Computed values

[r²SCAN] Ti at the coincidence interface of Ru(0001) with Ti-terminated TiN(111), lowest-energy site, one solute atom per 1.01 nm², 16:13 surface unit cell match, twist angle 13.9°, TiN strain 0.3% and 0.3% (remark: an idealized interface, with no sites tried inside the TiN): closest Ti-Ru separation at the solute atom = 2.57 Å, Q_Bader(Ti solute) = 1.46 e, μ_Hirshfeld(Ti solute) = 0.00 Bohr magnetons, atomic volume of the Ti solute (Voronoi) = 13.8 Å3
[r²SCAN] Ti solute at the CSL-matched Cu(111)‖Ru(0001) interface, preferred site, one solute per 0.72 nm², interface cell of 13:12 surface cells, relative rotation 16.1°, strain applied to Ru -2.7% and -2.7% (remark: an idealized interface, with no sites tried inside the Ru): closest Ti-Ru separation at the solute atom = 2.27 Å, closest Ti-Cu separation at the solute atom = 2.57 Å, Q_Bader(Ti solute) = 1.38 e, atomic volume of the Ti solute (Voronoi) = 13.1 Å3